r²SCAN ΔSCF predicts that the metal atom (of those within 4 Å) whose 1s level changes most at an O vacancy (charge +2) in InGaZnO₄ in a low-density amorphous state at 5.24 g/cm³ (remark: not checked against measurements; a learned potential made the glass; some sites aren't minima in HSE06; some sites include a lasting rearrangement of the glass) has an intersite spread in the chemical shift of the In 3d photoelectron binding energy (1σ, restricted to the 6 sites where that atom is In) of 0.34 eV.